First-principles data

Compound, Space group, System, Method, Remark, Result
monoclinic KBPO4F, Cc, "neutral F vacancy defect (VF), 48-atom cell", DD-RSH-CAM, doubtful, calculated widest band gap in the vicinity of the Fermi level 5.705 eV
ZrTa2C3, I4/mmm, -, DFT-PBEsol, -, E_form -0.76 eV/atom
anticotunnite Li2O(010), -, 7.7 Å film, DFT-PBEsol, -, valence band maximum below the vacuum level 3.93 eV
Na3Ca2BiO6, Fddd, "(001) surface, 14.9 Å film", DFT (LDA), -, valence band maximum below the vacuum level 4.15 eV
trigonal ordered In0.5Ga0.5P0.25As0.75, P3m1, -, DFT (r2SCAN), -, lattice parameter along the a axis 4.111 Å; lattice parameter c 13.62 Å
monoclinic SnGe5, Cm, "neutral Sn vacancy defect (VSn) (site 1 of 2), 36-atom cell, Ge-rich", SevenNet-l3i5 (machine-learned potential), -, defect formation enthalpy ΔHf 1.52 eV
monoclinic LaCuSe2, P21/c, "substitutional P on the Se site (PSe) (5-fold site), 6.25% P", DFT (r2SCAN), -, lattice parameter along the a axis 6.835 Å; unit-cell parameter b 7.589 Å; lattice parameter c 7.237 Å; mean dopant–nearest-neighbour distance 2.257 Å; ΔV_atom/V_atom -0.409 %
Cu2RuPtZn, C2, -, hybrid DFT (HSE06), -, E_form 0.01 eV/atom
stannite-type Cu2CdGeTe4, -, "substitutional Zn on the Cu site (ZnCu), 1 in 8", hybrid DFT (HSE06), -, calculated energy gap between occupied and unoccupied states 0.000 eV
tetragonal Ca2TeF2, I4/mmm, "substitutional Ag on the Ca site (AgCa), 1 in 10", WC, -, substitution energy E_sub 4.67 eV
monoclinic Zr2Ta3Ge4, P21/c, -, MS-PBEl, -, density of states within about 0.4 eV of the Fermi energy 0.359 states/eV per atom
paramontroseite VO2, -, "substitutional Hf on the vanadium site (Hf_V), 1 in 8", DFT (r2SCAN), -, lattice parameter along the a axis 9.451 Å; unit-cell parameter b 2.914 Å; lattice parameter c 4.835 Å; average distance from the dopant site to its 6 nearest neighbors 2.057 Å; ΔV_atom/V_atom 5.171 %
trigonal AuAl, P-31m, "substitutional Sn on the Al site (SnAl), 1 in 18", hybrid DFT (HSE06), -, density of states within about 0.4 eV of the Fermi energy 0.161 states/eV per atom
rhombohedral Y8Sb3Te4S, R-3m, -, MS0, -, density of states within about 0.4 eV of the Fermi energy 0.405 states/eV per atom
monoclinic ordered V8Al0.5In0.5, C2/m, -, DFT (r2SCAN), -, theoretical density 6.345 g/cm³; mean distance to the closest neighbouring atom 2.520 Å; lattice parameter along the a axis 9.539 Å; unit-cell parameter b 9.065 Å; lattice parameter c 6.111 Å; lattice parameter β (conventional cell) 108.6 degrees
Y2SnN, P63/mmc, "O substituting for N, 1 in 8", MS0, -, density of states within about 0.4 eV of the Fermi energy 0.346 states/eV per atom